First-principles data

Pd3CoPtNi7 intermetallic [#25] | HSE06 | magnetic moment 0.81 μB per atom
Pt5NiCu4 intermetallic [#123] | EAM (force field) | lowest optical phonon at the zone centre (negative if imaginary) 39.51 cm⁻¹
α-Pt2Si, (100)-plane biaxial strain: +2.4% | SCAN+rVV10 | density of states within about 0.2 eV of the Fermi level 0.240 states/eV per atom | mean Fermi velocity 11.22 10⁵ m/s | energy relative to the unstrained cell 13.37 meV/atom | mean in-plane stress, positive in tension 5.534 GPa
CaRuCoO6 [P-31m] | PBEsol | volume 11.8 Å³ per atom
SbNS2Cl6 [#71], under an applied pressure of 8 GPa | HSE06+D3 | longest distance from Sb to its first shell of neighbours 2.351 Å | change in volume -26.32 %
Ba2La2O5 [P21/c], +1.5% biaxial strain in the (001) plane | evGW0@r2SCAN | calculated band gap 5.81 eV
Ca3Ga3Sn2VO14 [#150] | PBEsol | volume 12.8 Å³ per atom
magnesium cadmium telluride (MgCdTe2) [#38], under uniaxial strain of +1% in the [010] direction | PET-OMAD-S (machine-learned potential) | energy relative to the unstrained cell 0.288 meV/atom | uniaxial stress, positive in tension 0.256 GPa
HfTiN2 [Pmmn] | AM05 | density of states within about 0.2 eV of the Fermi level 0.355 states/eV per atom
Ni5Sn intermetallic [#65], (001)-plane biaxial strain: +3% | r2SCAN (remark: doubtful: the average over energy may be far from the value at the Fermi level itself, and can even change the other way) | density of states within about 0.2 eV of the Fermi level 1.352 states/eV per atom
tin nickel sulfide (SnNi3S4) [#215] | r2SCAN | formation energy -0.10 eV per atom
scandium yttrium gallium nitride (ScY6GaN8) [#156] | r2SCAN | density 4.903 g/cm³ | mean distance to the nearest neighbour 2.256 Å | lattice constant a 3.950 Å | lattice constant c 19.06 Å | mean distance from the Y site to its 4 nearest neighbours 2.294 Å
ilmenite CdSnO3 [#148], +2.4% strain along the [1-100] axis, no transverse cell relaxation | HSE06 | mean distance to the nearest neighbour 2.094 Å | shortest distance from Cd to its first shell of neighbours 2.233 Å | longest distance from Cd to its first shell of neighbours 2.535 Å
NaLiV2Se3S [#12] | r2SCAN | volume 17.3 Å³ per atom
NiPd5Si3 [I-4m2], -1.5% uniaxial strain along [100] | HSEsol | volume 14.4 Å³ per atom
černýite (Cu2CdSnS4), under uniaxial strain of +1% in the [100] direction | HSE06 | lattice constant c 10.87 Å | density 4.682 g/cm³ | mean distance to the nearest neighbour 2.379 Å | shortest distance from Cu to its first shell of neighbours 2.344 Å | longest distance from Cu to its first shell of neighbours 2.345 Å | mean transverse strain -0.402 %; vs experiment: unstrained Cu2CdSnS4 (stannite, I-42m): density = 4.778 g/cm³ (300 K, X-ray); unstrained Cu2CdSnS4 (tetragonal, I-42m): c = 10.826 Å
sodium silver gold telluride (Na2AgAuTe2) [#187] | HSE06 | bulk modulus 31 GPa
strontium magnesium palladium antimonide (Sr2MgPd4Sb3) [#115] | PET-MAD-S 1.6 (machine-learned potential) | volume 22.8 Å³ per atom
Ba3Ca3CdAu4 [Cm] | r2SCAN | density of states within about 0.4 eV of the Fermi level 0.689 states/eV per atom
Ca4Cu8SnGeAs6 [#121] | PET-OMAD-S (machine-learned potential) | lowest optical phonon at the zone centre (negative if imaginary) 29.32 cm⁻¹
lanthanum copper hafnium sulfide (La3CuHfS7) [#173] | HSE06 (remark: doubtful: it relaxed to a cell whose proportions differ from the given one's by over 8%) | electron effective mass 0.72 electron masses
indium oxide (InO) [#92] | HLE17 (remark: doubtful) | hole mass (harmonic mean over directions) 8.906 m_e
HfTiMoPd intermetallic [#99], (001)-plane biaxial strain: +2.4% | PBEsol | volume 16.9 Å³ per atom
LiAgGa2Se4 [I-4] | PBEsol | hole mass (harmonic mean over directions) 0.369 m_e | shear modulus (Hill average) 18.01 GPa | Young's modulus (Hill average) 47.99 GPa | elastic constant C11 64.33 GPa | elastic constant C12 38.49 GPa